crystal, theory, ideal work of separation [J m-2], minimum atom–atom distance between film and substrate [Å], interfacial dipole shift [eV]
Fe2O3(10-11) on a SnO2(100) substrate, r2SCAN+rVV10, 1.28, 1.94, -0.123